Computed values

## ZrTaC2 (space group R-3m)
DFT (PBE) results
density of states within about 0.2 eV of the Fermi energy: 0.293 states/eV per atom
Fermi velocity averaged over the Fermi surface: 7.151 10⁵ m/s

## Pt3Ge (space group C2/m), (010)-oriented surface, 3.9 Å thick
DFT (PBE) results
density of states within about 0.2 eV of the Fermi energy: 0.799 states/eV per atom

## TiTaC2 (space group R-3m), (11-20)-oriented surface, 4.6 Å thick
DFT (PBEsol) results
density of states within about 0.2 eV of the Fermi energy: 0.548 states/eV per atom

## FeB-type HfSi, (100)-oriented surface, 6.8 Å thick
DFT (PBEsol) results
density of states within about 0.2 eV of the Fermi energy: 0.469 states/eV per atom

## half-Heusler MgCuBi
PBE+D3(BJ) results
density of states within about 0.2 eV of the Fermi energy: 0.200 states/eV per atom
Fermi velocity averaged over the Fermi surface: 8.296 10⁵ m/s

## ScP (space group P63/mmc), (11-20)-oriented surface, 5.5 Å thick
DFT (PBE) results
density of states within about 0.2 eV of the Fermi energy: 0.362 states/eV per atom

## rock-salt NbC (space group Fm-3m), (001)-oriented surface, 9.0 Å thick
DFT (PBEsol) results
density of states within about 0.2 eV of the Fermi energy: 0.400 states/eV per atom

## rock-salt TiN (space group Fm-3m), (001) surface, 8.5 Å film
revPBE results
density of states within about 0.2 eV of the Fermi energy: 0.530 states/eV per atom

## LiZn, (111) surface slab, thickness ~11 Å, Cd replacing the outermost Li atoms
DFT-LDA results
density of states within about 0.2 eV of the Fermi energy: 0.374 states/eV per atom

## Sc2Ni2Sn (space group P4/mbm)
r2SCAN meta-GGA results
density of states within about 0.2 eV of the Fermi energy: 0.605 states/eV per atom

## Pb, (0001) film, about 15 Å thick
DFT (PBEsol) results
density of states within about 0.2 eV of the Fermi energy: 0.686 states/eV per atom

## orthorhombic Mo2C, (001)-oriented surface, 10.4 Å thick
DFT (PBE) results
density of states within about 0.2 eV of the Fermi energy: 0.724 states/eV per atom

## Mn2Sb (space group P4/nmm)
RPBE results
remark: not the ground state
density of states within about 0.2 eV of the Fermi energy: 0.836 states/eV per atom
spin polarization near EF: -28.88 %
largest single-site spin moment (m_max): 3.055 μB
experimental value: ordered moment = 2.1 μB (Cu2Sb type, for Mn, Mn1 site, antiparallel to Mn2)

## Zr2N (space group P42/mnm), (001)-oriented surface, 8.2 Å thick
rev-vdW-DF2 results
density of states within about 0.2 eV of the Fermi energy: 0.936 states/eV per atom

## CsCl-type CoAl
DFT (PBE) results
density of states within about 0.2 eV of the Fermi energy: 0.411 states/eV per atom

## MgO, (001) film, about 10 Å thick, with Ni for the outermost Mg
DFT (PBEsol) results
density of states within about 0.2 eV of the Fermi energy: 0.262 states/eV per atom
spin polarization near EF: -56.82 %
largest single-site spin moment (m_max): 1.356 μB